| Crystal | Space group | Case | Theory | Remark | Result |
|---|---|---|---|---|---|
| wet-etch cleavage of the B–N linkage in B(NH$_{2}$)(OH)–NHB(NH$_{2}$)$_{2}$ by HF together with H$_{3}$O⁺ in aqueous solution, a cluster model for boron nitride | - | associative reaction path, 1 M etchant as a preformed complex, 3 added explicit waters | PBE0-D3(BJ)/SMD//B3LYP-D4 | this method missed its lab check; probably overstates the barrier, as another protonated group would leave first; rough, as its top isn't a saddle | Gibbs energy barrier at 25 °C (largest rise from the reactants or any minimum reached first) 60.7 kJ/mol; log10 of the Eyring rate per bond in s⁻¹ (25 °C, 1 mol/L of preassociated etchant) 2.2 |
| ScAl7N8 | Cm | Ir on Sc's site, an ordered alloy, in the growth that favours it most, with chemical potentials relative to the elements of 0 eV for Ir and -3.33 eV for Sc | r²SCAN with HSE06 band edges | the host itself is unstable; the chemical potentials are unsure; not checked against measurements | formation energy with Fermi level at valence band top (charge +2) -0.45 eV; formation energy with Fermi level at valence band top (charge +1) 1.54 eV; formation energy with Fermi level at valence band top (charge 0) 4.26 eV; formation energy with Fermi level at valence band top (charge -1) 7.66 eV; formation energy with Fermi level at valence band top (charge -2) 11.93 eV; formation energy with Fermi level in mid gap 4.21 eV |
| rutile TiO$_{2}$ | - | substitutional vanadium on the Ti site, q = +1 | DFT-r2SCAN | such values missed their lab check, which had only other elements | initial-state Ti 2p binding-energy shift from the perfect crystal (mean over 2 atoms 3.0 Å from the defect's centre) 0.04 eV; initial-state Ti 2p binding-energy shift from the perfect crystal (mean over 4 atoms 3.5 Å from the defect's centre) -0.08 eV |
| reconstructed a-Al$_{2}$O$_{3}$ surface with F | - | one impact of a neutral 35 eV Ar atom, normal incidence (polar angle 0°), impact parameter 0.1 Å to the highest atom (F), 0.07 Å to F 1.3 Å above the top and 0.98 Å to Al at the top, slab temperature 0 K | PBEsol on r²SCAN geometries | not checked against measurements; one trajectory, not a mean; a learned potential made the glass | lasting energy change (of the relaxed slab and whatever left it, at rest, over the untouched slab and the free projectile) 1.45 eV |
| GaN | - | Ga–Cd complex (Ga$_\text{i}$–Cd$_\text{Ga}$), ground-state structure at each charge state q | DD-r²SCAN | not checked against measurements | relaxation volume (charge 0) 25.2 Å³; slope of the formation energy with tensile biaxial strain in the (001) plane (charge 0) -272 meV/%; slope of the formation energy with tensile strain under uniaxial stress along [100] (charge 0, minimum over orientations) -127 meV/%; slope of the formation energy with tensile strain under uniaxial stress along [100] (charge 0, maximum over orientations) -74 meV/% |
| β-Si$_{3}$N$_{4}$ | - | substitutional Ir on the Si site (Ir$_\text{Si}$), charge 0, spin 1/2, about Cs symmetry, nucleus: N with 2 Si at 1.69 to 1.71 Å and 1 Ir at 1.97 Å, 1.97 Å from the atom with the most spin, mean of 2 alike | DFT-HSE06 | - | net p spin on the atom (in its PAW sphere) 0.051 electrons |
| C interstitial near the Al$_{2}$O$_{3}$/4H-SiC(0001) interface | - | Al$_{2}$O$_{3}$/4H-SiC interface #2 (C-face, (000$\bar{1}$)), 4.4 Å on the amorphous Al$_{2}$O$_{3}$ side, neighbours 1 Al + 2 O for q = +2 and 3 Al + 1 O for q = -2 | DFT-r2SCAN | one site in one model; includes a wider rearrangement of the stack; not converged with the cell's size; the same calculation in HSE06 missed its lab check | effective correlation energy U (charge +1) -0.70 eV; effective correlation energy U (charge 0) 0.61 eV |
| amorphous multicomponent oxide with In, Ga and Zn cations in a mole ratio of 1:3:6 | - | O atom (bonded to 1 Ga and 2 Zn; 3.84 Å from the defect) at interstitial H (charge +1; as a hydroxyl; nearest metals Zn at 2.3 Å, Zn at 2.4 Å, Zn at 2.5 Å, Ga at 2.8 Å and Zn at 2.8 Å) | DFT-r2SCAN | not checked against measurements; a learned potential made the glass; without the cell's charged background, about 0.2 eV higher per unit of positive charge; with the core hole its sign may differ | initial-state O 1s binding-energy shift (relative to its element's mean in the defect-free film) -0.49 eV; initial-state O 1s binding-energy shift (relative to the same atom without the defect) 0.09 eV |
| aqueous Ge–H oxidation of germanium, modeled as a Ge(GeH$_{3}$)F$_{2}$-H cluster, with peracetic acid as the oxidant | - | extra explicit H2O: 3, etchant: 1 mol/L, reaction type: multistep oxidation | PBE0-D3(BJ)/SMD//B3LYP-D4 | this method missed its lab check; ωB97M-V's barriers for Ge and SiGe are far above those from measured etch rates | Gibbs energy barrier at 25 °C (largest rise from the reactants or any minimum reached first) 105.7 kJ/mol; log10 of the Eyring rate per bond in s⁻¹ (25 °C, 1 mol/L of etchant) -5.7 |
| Ca- and W-codoped o-HfO$_{2}$ (Pca2₁), Ca at 6.25% and W at 6.25% of the cation sublattice | - | zero stress, single Hf$_{28}$Ca$_{2}$W$_{2}$O$_{64}$ SQS, single domain, axis 1 ∥ long axis, axis 3 ∥ P (fluorite reference) | DFT-HSE06 | not checked against measurements | piezoelectric constant d33 -1.7 pm/V; piezoelectric constant d31 -6.9 pm/V; piezoelectric constant d32 -1.4 pm/V; piezoelectric constant d15 -4.7 pm/V; piezoelectric constant d24 5.9 pm/V; piezoelectric constant d33,f of a clamped film (along c) -3.74 pm/V |
| alpha-quartz SiO2 | P3221 | Re on Si's site, charge +2, spin 1/2, about C2 symmetry, nucleus: Re with 4 O at 1.77 Å, part of the defect and with the most spin | r²SCAN on HSE06 geometries | - | net spin on the atom (in its Voronoi cell) 0.637 electrons |
| substrate-free ZrO$_{2}$ film 5 cation layers thick, cut parallel to the (111) plane of the cubic Fm-3m crystal | - | +3% biaxial in-plane strain, bare slab, symmetry-preserving | one-shot HSE06 on r²SCAN+rVV10 orbitals and geometries | this method missed its lab check; keeps its phase only while its symmetry is held; the k-mesh can miss a band edge | ionisation energy (from the bulk band edge, mean of both faces) 7.62 eV |
| Cu | Fm$\bar{3}$m | Os diffusing by the vacancy mechanism, occupying the Cu lattice site, associated with a missing Cu atom | DFT-r2SCAN | not checked against measurements | migration barrier (in all three dimensions) 1.57 eV; top of the highest hop in which the guest moves (above the lowest guest-vacancy pair) 1.57 eV; solute-vacancy binding energy (positive if they attract) 0.04 eV |
| complex of one oxygen vacancy and 2 fluorine atoms near the interface of orthorhombic-phase HfO$_{2}$(100) on amorphous SiO$_{2}$ | - | 0.7 Å from interface 1, on the orthorhombic HfO$_{2}$ side | DFT-HSE06 | one site in one model | net spin moment (charge state -1) 1 μB; largest Hirshfeld spin of one atom, on Hf (charge state -1) 0.36 μB |
| sinoite (Si$_{2}$N$_{2}$O) | - | substitutional Ni on the Si site (Ni$_\text{Si}$), charge 0, spin 2, about C1 symmetry, nucleus: Ni with 1 O at 1.77 Å and 3 N at 1.84 to 1.90 Å, part of the defect and with the most spin | PBEsol on HSE06 geometries | not checked against measurements | quadrupole coupling eQVzz/h of ⁶¹Ni -29.4 MHz |
| Ru | P6$_{3}$/mmc | Ir diffusing by the vacancy mechanism, occupying the Ru lattice site, associated with a missing Ru atom | DFT-r2SCAN | not checked against measurements | migration barrier (within the (001) plane) 2.56 eV; upper bound on the migration barrier (in all three dimensions) 2.67 eV; top of the highest hop in which the guest moves (above the lowest guest-vacancy pair) 2.56 eV; solute-vacancy binding energy (positive if they attract) 0.11 eV |